DFT results

Co3CuS8 (R-3), substitutional Ni impurity at the Co site (Ni_Co), 1 in 6 by r²SCAN (remark: doubtful) => net spin magnetic moment per cell 5.001 μB
MgLaZn (P-62m), (10-10) surface, 19.1 Å film by HSE (remark: doubtful: it includes the strain energy of another functional's geometry) => surface energy per unit area 1.03 J m⁻²
ScCu9Al2 (C2/m), neutral Al-on-Cu antisite defect (Al_Cu) (7-fold site), 36-atom cell, from the pure elements by mBEEF (remark: doubtful: it includes the strain energy of another functional's geometry) => formation enthalpy -0.73 eV
RuB (ruthenium monoboride), (11-20)-cut slab, about 7 Å thick by HSE => density of electronic states g(E) within roughly 0.2 eV on either side of the Fermi level 0.249 states/eV per atom
Mg4IrPtIn2 (P-6m2) by r2SCAN+SOC (remark: doubtful: it includes the strain energy of another functional's geometry) => ΔHf -0.48 eV per atom
In2GaSe3 (C2/m), neutral Ga-on-In antisite defect (Ga_In) (next to 1 In and 3 Se), 36-atom cell, from the pure elements by rVV10 => formation enthalpy -0.08 eV
Zr4InSiC2 (P-6m2), neutral Zr monovacancy (V_Zr) (site 2 of 2), 32-atom cell by r2SCAN+SOC => density of electronic states g(E) within roughly 0.4 eV on either side of the Fermi level 0.400 states/eV per atom
Mn4Ga4AlIn3 (Imm2) by GGA-PBEsol (remark: not the ground state) => ΔHf -0.02 eV per atom
Ca3Mg4Y2 (P-3m1), (10-10) surface, 9.5 Å film by HISS => calculated VBM–CBM gap 0.00 eV
NbNi2Si2 (I4/mmm) by r²SCAN => density of electronic states g(E) within roughly 0.2 eV on either side of the Fermi level 0.536 states/eV per atom
Y2VAsO8 (I-4) by HSE (remark: doubtful) => CBM effective mass 3.50 m₀
Ag2SeO3 (silver(I) selenite) (P21/c), substitutional Ga impurity at the Se site (Ga_Se), 1 in 8 by GGA-PBEsol => substitutional energy -0.41 eV
Y2MnGa3 (P63/mmc), substitutional Cu impurity at the Mn site (Cu_Mn), 16.7% Cu by PBEsol+DMFT => largest lasting magnetic moment of any d shell in the paramagnetic regime 3.249 μB, largest unscreened (instantaneous) d-shell local moment 3.474 μB
Cu2AsO4 (I41/amd), substitutional P impurity at the As site (P_As), 1 in 4 by r²SCAN => lattice constant a 5.568 Å, lattice parameter c 10.14 Å, average distance from the dopant site to its 4 nearest neighbors 1.550 Å, ΔV_atom/V_atom -1.145 %
Mg3Y3CuGe2 (10-10) surface (P-62m), 6.2 Å film by GGA-PBEsol => surface energy per unit area 1.38 J m⁻²
Y6NiSn2 (P-62m), neutral Ni-on-Sn antisite defect (Ni_Sn), 27-atom cell, from the pure elements by GGA-PBEsol => formation enthalpy 1.78 eV
CoNi4Cu3 (P2/m), neutral Ni monovacancy (V_Ni) (next to 4 Co, 2 Cu and 6 Ni), 32-atom cell by HSE => density of electronic states g(E) within roughly 0.4 eV on either side of the Fermi level 0.253 states/eV per atom, max. atomic spin moment ms 2.126 μB
YPd2Sn2 (100) surface (P4/nmm), 8.8 Å film by r²SCAN => surface energy per unit area 0.91 J m⁻²
Sc2AgGa2 (010) surface (C2/m), 8.5 Å film by HSE => WF 3.97 eV
RbVCl6 (010) surface (C2/m), 6.9 Å film by PET-OMat-S (machine-learned potential) => surface energy per unit area 0.01 J m⁻²
Pd3V2S8 (P-3m1) by rVV10 (remark: without LO-TO splitting) => highest-frequency Γ mode without LO–TO splitting 550 1/cm
NbWMoS6 (P3m1), substitutional Sb impurity at the S site (Sb_S) (site 1 of 6), 1 in 24 by r2SCAN+SOC (remark: doubtful: it includes the strain energy of another functional's geometry) => substitutional energy 2.24 eV
AuZn (P213), (001) surface, 7.5 Å film by r2SCAN+SOC => calculated VBM–CBM gap 0.00 eV [measured: bulk AuZn (CsCl type, Pm-3m): band gap = 0 eV (a metal, no gap)]
Sb2SSeTe, neutral Se-on-S antisite defect (Se_S) (site 2 of 2) in a sheet, 20-atom cell by HSE => electron affinity 4.47 eV